Calculations on a surface O atom (bonded to 2 Hf; level with the adsorbate-free surface's top heavy atom) beside intact adsorbed SiMe2(NMe2)2 on clean monoclinic HfO$_2$(001) surface (surface coverage 0.95 nm⁻²) with r²SCAN on r²SCAN+rVV10 geometries (remark: the surface is metastable, as it has a lower form; a bond of the surface opens) yield a Bader charge of O (ground state) of -1.25 e and a Bader charge of O (with the core hole, counting its charge) of -0.75 e.
Calculations on the band of the C-C stretch of CH3 bonded to C (mixed with the N-C stretch of CH2 bonded to C and N; the lower in wavenumber of 2 such; 3 modes per cell) at the reacting site after the step Si-H* + Hf(NEtMe)4 → Si-Hf(NEtMe)3* + HNEtMe on Si(111) with a full monolayer of H in on-top sites (cell covering 1.2 square nanometres) with PBEsol (remark: the product may have lower forms) yield a mean length of the stretching bonds of 1.523 Å.
With r²SCAN on HSE06 geometries, we obtain for the (Hf$_{\mathrm{Si}}$–Hf$_{\mathrm{Si}}$) defect complex in low quartz (silicon(IV) oxide) (-1 charge state, S = 1/2, symmetry close to C1) a net spin on all the Hf atoms of 0.63 electrons, a net spin on all the O atoms of 0.36 electrons and a net spin on all the Si atoms of 0.01 electrons.
Calculations on the (Mn$_{\mathrm{Ga}}$–P$_{\mathrm{N}}$) defect complex in hexagonal gallium mononitride (charge +2, spin 1, about C3v symmetry, nucleus: Ga with 3 N at 1.92 Å and 1 P at 2.27 Å, 3.7 Å from the atom with the most spin, mean of 3 alike) with DD-PBE0 on HSE06 geometries yield a quadrupole coupling eQVzz/h of ⁶⁹Ga of 21.2 MHz and a net spin on the atom (in its Voronoi cell) of 0.008 electrons.
With r2SCAN, we obtain for an ordered alloy with Sn substituting for 1 of 16 Ru atoms in elemental ruthenium (P6$_3$/mmc) (charge-neutral Ru$_{15}$Sn cell with P-6m2 symmetry, under [0001] uniaxial tensile stress, remaining stresses zero) (remark: run without spin, though a magnetic state lies lower at the highest stress) a transverse strain (along [2-1-10], at 1% tensile strain) of -0.2 %, a transverse strain (along [2-1-10], at 2.5% tensile strain) of -0.6 %, a transverse strain (along [2-1-10], at 5% tensile strain) of -1.1 %, a transverse strain (along [2-1-10], at 7.5% tensile strain) of -1.5 %, a transverse strain (along [2-1-10], at 8.8% tensile strain) of -1.7 % and a transverse strain (along [2-1-10], at 10% tensile strain) of -2.0 %.
Calculations on the reaction CN* → C* + N* on Mo(321) precovered with 9.0 C per nm² (1.11 nm² cell) with harmonic transition-state theory on r²SCAN+rVV10//rev-vdW-DF2 (remark: the same calculation in rev-vdW-DF2 missed its lab check on clean surfaces' barriers; the surface itself rearranges; the search may have missed a lower arrangement of the layer; may include a further rebuilding of the surface) yield a log10 of the forward rate constant in s⁻¹ (200 °C) of -3.4, a log10 of the forward rate constant in s⁻¹ (300 °C) of -0.5, a log10 of the forward rate constant in s⁻¹ (400 °C) of 1.5 and a log10 of the backward rate constant in s⁻¹ (300 °C, per site at unit coverages) of -7.6.
With RPBE, we obtain for the (O$_{\mathrm{i}}$–V$_{\mathrm{Al}}$) defect complex in AlAu (P2$_1$/m) (vacancy at the Al 2e site (NN Au at 2.61 Å), cell angle β = 92°) (remark: not checked against measurements; a lower pair with a displaced host atom isn't counted; only metastable, as the same atoms are lower as a pair) a formation energy relative to that of O's most stable site (extreme Au-rich limit, where a native defect costs no energy) of 0.97 eV, a formation energy relative to that of O's most stable site (extreme Al-rich limit, where a native defect costs no energy) of 2.70 eV and a formation energy relative to that of O's most stable site (chemical potentials midway between their two extremes) of 1.83 eV.
Calculations on Cr migration by the vacancy mechanism in NiAl (Pm-3m) (on Al's site, paired with a vacancy of Al) with PBEsol on r²SCAN geometries (remark: not checked against measurements; in the lowest pair an atom of Ni has filled the Al vacancy and left its own site empty) yield a solute-vacancy binding energy (positive if they attract) of 0.02 eV.
With HSE06, we obtain for the (N$_{\mathrm{O}}$–Zn$_{\mathrm{In}}$) defect complex in bixbyite diindium trioxide (q = +1, S = 1/2, 6-fold coordinated In site with a mean O–In distance of 2.19 Å, approximate C1 symmetry) a net spin on all the In atoms of 0.00 electrons, a net spin on all the N atoms of 0.67 electrons, a net spin on all the O atoms of 0.32 electrons and a net spin on all the Zn atoms of 0.01 electrons.
With r2SCAN, we obtain for an O atom (bonded to 2 In and 1 Zn; to 3 In and 1 Zn without the defect; 3.26 Å from the defect) at an O vacancy (charge 0; the missing O was bonded to 2 In and 2 Zn; nearest metals In at 1.7 Å, Zn at 2.1 Å, Zn at 2.4 Å, In at 2.6 Å and Zn at 3.2 Å) in amorphous ternary oxide containing indium and zinc in a mole ratio of 1 to 2 (remark: such values missed their lab check; a learned potential made the glass; it may ionize in a larger cell; the sign means little, as η is near 1) a quadrupole coupling C_Q of ¹⁷O of -1.80 MHz and a field-gradient asymmetry η of 0.98.
Calculations on the reaction TaCp2* → Ta(Cp)* + (Cp)* on N-terminated ε-TaN(10-11) with r²SCAN+rVV10//rev-vdW-DF2 (remark: the same calculation in rev-vdW-DF2 missed its lab check; only an estimate, as no saddle converged) yield an activation barrier from the adsorbed reactant of 1.10 eV.
Calculations on interstitial nitrogen near the interface between amorphous HfO$_2$ and the underlying amorphous InGaZn$_4$O$_7$ (0.6 Å into the amorphous HfO2 from interface 2, bonded to 3 O at charge +5, bonded to 1 Hf + 1 In + 1 O + 1 Zn at charge -1, Fermi level at the VBM of amorphous InGaZn4O7, against N2 molecules) with r2SCAN (remark: one site in one model; includes a wider rearrangement of the stack; not converged with the cell's size; its depth differs with its charge; not checked against measurements) yield a formation energy (charge +5) of -1.38 eV, a formation energy (charge +4) of -0.99 eV and a formation energy (charge +3) of -0.46 eV.
Calculations on dissociation of adsorbed Rh(cyclo[CCHCHCHCH])(CH$_2$CHCHCH$_2$) into Rh(CH$_2$CHCHCH$_2$)* and cyclo[CCHCHCHCH]* on Rh(100) with harmonic transition-state theory on RPBE//rev-vdW-DF2 yield a log10 of the backward rate constant in s⁻¹ (300 °C, per site at unit coverages) of 11.2.
Calculations on the band of the C-H stretch of CH bonded to two C and Pt (2 modes per cell) at the reacting site after the step Pt(MeCp)Me3 → C9H15Pt* + H* (Pt(MeCp)Me3 dissociates at a C-H bond of the ring's methyl) on adsorbate-free Ir(111) (cell covering 1.0 square nanometres) with PBEsol (remark: not checked against measurements; the product may have lower forms) yield an infrared intensity (per cell, field normal to the surface) of 0.2 km/mol.
Calculations on initially bare α-Al2O3(0001), after replacing 10.2 O per nm² by S (simulation cell with a 1.37 nm² cross-section parallel to the surface) with r²SCAN+rVV10 (remark: a rebuilt layer, which a real surface needn't reach) yield a mean Bader charge before the modification (surface Al bonded to 1 S of the added atoms) of 2.60 e, a mean Bader charge after the modification (surface Al bonded to 1 S of the added atoms) of 2.56 e, a mean length of the intact back bonds to O before the modification (surface Al bonded to 1 S of the added atoms) of 1.908 Å and a mean length of the intact back bonds to O after the modification (surface Al bonded to 1 S of the added atoms) of 1.867 Å.
With HSE06, we obtain for a Pt$_{\mathrm{i}}$ center in 4H-carborundum (4H polytype, charge +1, spin 1/2, about C1 symmetry, nucleus: Si with 3 C at 1.79 to 2.03 Å and 1 Pt at 2.14 Å, 2.95 Å from the atom with the most spin) (remark: the isotropic part lacks core polarization) an isotropic ²⁹Si hyperfine coupling a of -40.1 MHz and an axial ²⁹Si hyperfine coupling b (A∥ = a + 2b) of -2.98 MHz.
Calculations on the transition state of the gas-phase protolysis TaH3Cp2 + HCOOH → TaH3(HCOO)Cp + CpH (singlet PES) with ωB97X-D3(BJ) yield a H-C distance (forming bond) of 1.33 Å and a H-C Mayer bond order (forming bond) of 0.51.
Calculations on the band of the rock of NH2 bonded to Si (mixed with the wag of NH2 bonded to Hf and Si; the higher in wavenumber of 2 such; 2 modes per cell) at the reacting site after the step N-H* + HfBr4 → N-HfBr3* + HBr on NH$_2$/NH-terminated β-Si$_3$N$_4$(0001) (6.0 NH$_2$ nm⁻², 6.0 NH nm⁻²) (cell covering 1.5 square nanometres) with PBEsol (remark: such values missed their lab check in r2SCAN+rVV10; the product may have lower forms) yield a harmonic wavenumber (intensity-weighted mean) of 869 cm-1.
With DD-PBE0 + transition-state theory with r²SCAN prefactors, we obtain for interstitial molecular N$_2$ in amorphous In-Ga-Zn-O with In:Ga:Zn of 5:1:3 (averaged over sites neighbouring voids) (remark: a learned potential made the glass; not checked against measurements; a lower hop is often missed; one hop doesn't show how mobile it is) a log10 of the lowest-barrier hop's rate per second (charge 0, N2 moves to another place, at 100 °C) of -6.8, a log10 of the lowest-barrier hop's rate per second (charge 0, N2 moves to another place, at 250 °C) of -1.3 and a log10 of the lowest-barrier hop's rate per second (charge 0, N2 moves to another place, at 400 °C) of 1.7.
With transition-state theory on RPBE//r²SCAN+rVV10, we obtain for the reaction CH3(g) + H* → CH4(g) (abstraction by a radical) at a surface N atom on hydrogen-covered AlN(000-1) (3/4-monolayer H on the top-layer atoms, 1.00 nm² in-plane cell) (remark: r2SCAN+rVV10 missed its lab check on barriers) a log10 of the rate of crossing the barrier in s⁻¹ (from the gas at 1 Torr, per free site, 1100 °C) of 2.7, a log10 of the rate of crossing the barrier in s⁻¹ (from the gas at 1 Torr, per free site, 1350 °C) of 3.1 and a log10 of the rate of crossing the barrier in s⁻¹ (from the gas at 1 Torr, per free site, 1600 °C) of 3.4.
Calculations on an extra F atom in amorphous TaC (mean over cells) with r2SCAN (remark: not checked against measurements; the glass itself settled at a site, which makes this unsure; a most stable site has a host atom moved to another place, and a lower one may have been missed; a site's energy may be too low, if the glass itself settled; a learned potential made the glass) yield a zero-point correction to the solution energy at the most stable site (from F2 gas) of 0.02 eV.
With HSE06 (relaxed in HSE06), we obtain for O_i in a melt-quenched a-InGaZnO$_4$ model, dT/dt = -270 K/ps during the quench (at a site where it sits at charge 0 as a peroxide ion, one O bonded to Zn at 1.94 and 1.98 Å, the other O to Zn at 1.93 Å and In at 2.15 Å, E$_F$ at the CBM, referenced to ½O$_2$) (remark: a learned potential made the glass; not checked against measurements, and a related check on crystals missed; one site in one model; includes a lasting rearrangement of the glass) a formation energy (charge -2) of -0.67 eV.
With HISS, we obtain for nitrogen on the oxygen site near the interface of a-Al$_2$O$_3$ on a-InGaZnO$_4$ (within a-Al$_2$O$_3$, 1.4 Å beyond interface 2, first shell of 3 Al) (remark: one site in one model; includes a wider rearrangement of the stack; not converged with the cell's size; an unsure charge correction; the same calculation in HSE06 missed its lab check) a transition level above valence band of amorphous InGaZnO4 (+5/+4) of 1.71 eV and a transition level above valence band of amorphous InGaZnO4 (+4/0) of 2.21 eV.
With r²SCAN+rVV10, we obtain for Ta on Mg's site in MgZnSe2 (P-4m2) (an ordered alloy) a distance from the Ta atom to its nearest neighbour, Se (charge 0) of 2.56 Å, a displacement of the Ta atom from the lattice site (charge 0) of 0.06 Å, a distance from the Ta atom to its nearest neighbour, Se (charge -1) of 2.53 Å and a displacement of the Ta atom from the lattice site (charge -1) of 0.39 Å.